Simulation summary

1. hydroxylated (101) surface of α-cristobalite SiO2, 4.9 OH nm⁻², all single silanols, reaction O-AlMe(OiPr)* → O-AlHMe* + Me2C=O (β-hydride elimination; following O-H* + AlMe2(OiPr) → O-AlMe(OiPr)* + CH4; the grafted Al is bonded to one O and one OH of the surface), lateral cell area of 1.63 nm²: r2SCAN+rVV10 E_ZPE(TS) − E_ZPE(initial state) -0.18 eV, ΔE_ZPE of the reaction, with the products at infinite separation -0.24 eV
2. Mo(110) at a terrace loading of 3.6 F/nm², etch step *MoF + *F → MoF2(g) (the Mo is an adatom, and takes F from the terrace), A = 1.12 nm² per surface cell: r2SCAN+rVV10 ZPE(TS) − ZPE(IS) -0.01 eV
3. Nb(110) at a terrace loading of 3.3 Cl/nm², etch step *NbOCl + *Cl → NbOCl2(g) (the Nb is an adatom, and takes Cl from the terrace), A = 1.23 nm² per surface cell: r2SCAN+rVV10 ZPE(TS) − ZPE(IS) -0.02 eV
4. (2×1) Ge(100) with Br on every dimer atom, one each, etch step (*Ge)2(*GeBr)GeBr → the surface without it + GeBr2(g) (GeBr2 leaving, with its neighbour's Br), A = 1.28 nm² per surface cell: r2SCAN+rVV10 ZPE(TS) − ZPE(IS) -0.07 eV
5. Ru(0001) at a terrace loading of 6.0 Cl/nm², etch step *RuO + *Cl → RuOCl(g) (the Ru is an adatom, and takes Cl from the terrace), A = 1.01 nm² per surface cell: r2SCAN+rVV10 (remark: other bonds change too) ZPE(TS) − ZPE(IS), with IS the start of the reaction path -0.01 eV
6. dimerized Si(100)-(2×1), θ(H) = 1 ML, one H on every dimer atom, reaction Si-H* + AlMe2(OiPr) → Si-AlMe(OiPr)* + CH4 (ligand exchange on a hydrogen-ended surface), lateral cell area of 1.18 nm²: r2SCAN+rVV10 change in activation energy on including ZPE, with the adsorbed state as the initial state -0.03 eV, zero-point vibrational contribution to the energy of the activated complex, relative to the separated reactants -0.01 eV, change in the pre-reaction adsorption energy on including ZPE 0.02 eV, difference in zero-point energy between the separated products and the separated reactants (products minus reactants) 0.07 eV
7. clean Si(001)-2×1, reaction SbH3(g) → SbH2* + H* (dissociative adsorption) at the two atoms of one dimer (bare Ge and bare Ge), 2.36 nm² cell: r2SCAN+rVV10 change in activation energy on including ZPE, with the adsorbed state as the initial state -0.07 eV, zero-point vibrational contribution to the energy of the activated complex, relative to the separated reactants -0.02 eV, change in the pre-reaction adsorption energy on including ZPE 0.06 eV, difference in zero-point energy between the product and the separated reactants (product minus reactants) 0.07 eV
8. fluorinated anatase TiO2(101), with 10.3 F per nm², ligand transfer F* + SiCl2(CH3)2 → Cl* + SiFCl(CH3)2, which hands Cl to a top Ti atom (originally bonded to 4 O and 2 F), 1.16 nm² cell: r2SCAN+rVV10 ZPE(TS) − ZPE(adsorbed state) 0.00 eV, zero-point contribution to the energy of the transition state above the separated reactants 0.02 eV, ZPE contribution to the adsorption energy of the unreacted adsorbed state 0.02 eV, reaction ZPE change, ΔZPE_rxn (separated products minus separated reactants) 0.00 eV
9. adsorbate-free Si(001)-(2×1) strained biaxially by +3.0% in the surface plane, reaction As (adatom) + Si (top layer) → As (top layer) + Si (adatom) (an adatom's exchange into the top layer), lateral cell area of 2.51 nm²: r2SCAN+rVV10 (remark: a bare dimer is flat rather than buckled in some state; a structure isn't fully relaxed; its electronic state is in doubt; on this stretched face a flat dimer may be lower) E_ZPE(TS) − E_ZPE(initial state) -0.02 eV, zero-point vibrational contribution to the energy of reaction 0.00 eV
10. clean Cu(100), etch step HF(g) → F (on 2 Cu) + H (on 2 Cu) (HF breaking its H-F bond), A = 1.01 nm² per surface cell: r2SCAN+rVV10 ZPE(TS) − ZPE(adsorbed state) -0.15 eV, zero-point contribution to the energy of the transition state above the separated reactants -0.14 eV, ZPE contribution to the adsorption energy of the unreacted adsorbed state 0.01 eV, reaction ZPE change, ΔZPE_rxn (product minus separated reactants) -0.04 eV
11. bare Pd(111), reaction MoO2Cl2 → MoO2Cl* + Cl* (dissociative adsorption), 1.05 nm² cell: r2SCAN+rVV10 (remark: r2SCAN+rVV10's magnetism here may be an artefact) change in activation energy on including ZPE, with the adsorbed state as the initial state 0.00 eV, zero-point vibrational contribution to the energy of the activated complex, relative to the separated reactants -0.01 eV, change in the pre-reaction adsorption energy on including ZPE -0.01 eV, difference in zero-point energy between the product and the separated reactants (product minus reactants) -0.01 eV
12. NH2/NH-terminated β-Si3N4(0001) (6.0 and 6.0 nm⁻², respectively), etch step (*N)2(*NH)Si(NH2) + HF(g) → (*N)(*NH)SiF(NH2) + *NH (HF breaking the Si-N back bond (to *N), with a neighbouring group of the surface as the proton's relay), A = 1.50 nm² per surface cell: r2SCAN+rVV10 ZPE(TS) − ZPE(adsorbed state) 0.02 eV, zero-point contribution to the energy of the transition state above the separated reactants 0.10 eV, ZPE contribution to the adsorption energy of the unreacted adsorbed state 0.07 eV
13. hydroxylated β-Ga2O3(010), with 5.8 terminal OH and 5.8 bridging OH per nm², reaction O-GaEt2* + H2O → O-GaEt(OH)* + C2H6 (co-reactant's ligand exchange; following O-H* + GaEt3 → O-GaEt2* + C2H6; the grafted Ga is bonded to one O and one OH of the surface), 1.37 nm² cell: r2SCAN+rVV10 change in activation energy on including ZPE, with the adsorbed state as the initial state -0.15 eV, zero-point vibrational contribution to the energy of the activated complex, relative to the separated reactants -0.03 eV, change in the pre-reaction adsorption energy on including ZPE 0.12 eV, difference in zero-point energy between the separated products and the separated reactants (products minus reactants) 0.05 eV
14. OH-terminated α-Al2O3(0001) with a bridging-OH coverage of 15.3 per nm², reaction O-H* + O-SiH3* → (O)2SiH2* + H2 (later ligand exchange; following O-H* + SiH3(NiPr2) → O-SiH3* + HNiPr2; the grafted Si is bonded to one O of the surface), lateral cell area of 1.37 nm²: r2SCAN+rVV10 E_ZPE(TS) − E_ZPE(initial state) -0.11 eV, ΔE_ZPE of the reaction, with the products at infinite separation -0.23 eV
15. clean Si0.25Ge0.75(001)-2×1, strained to the lattice of Si (−3.0%), reaction SiH4(g) → SiH3* + H* (dissociative adsorption) at the two atoms of one dimer (bare Si and bare Si), 2.36 nm² cell: r2SCAN+rVV10 (remark: one random arrangement of the alloy) change in activation energy on including ZPE, with the adsorbed state as the initial state -0.02 eV, zero-point vibrational contribution to the energy of the activated complex, relative to the separated reactants 0.02 eV, change in the pre-reaction adsorption energy on including ZPE 0.03 eV, difference in zero-point energy between the product and the separated reactants (product minus reactants) 0.06 eV
16. N-adatom-decorated InN(0001)-(2×2) covered with H apart from the reacting site, reaction NH2* + H* → NH3(g) (recombinative desorption) at an adatom and the nearest rest atom (N-H and In-NH2), lateral cell area of 1.30 nm²: r2SCAN+rVV10 E_ZPE(TS) − E_ZPE(initial state) -0.11 eV